Simulation summary

formula, symmetry, theory, calculated bandgap [eV]
Ta2RhSi2, P4/mbm, OFR2, 0.00